First-principles data

According to r2SCAN+rVV10 shifted to the HSE06 gap, monoclinic InNF in C2/m, #12 has a calculated absorption onset relative to the band gap of 1.04 eV, an E_onset (direct absorption, α = 10/μm) of 3.43 eV, a coefficient of direct absorption for 589 nm light of 0.00 per μm and an ideal solar cell efficiency η (thickness L = 0.5 μm, direct absorption) of 1.6 %.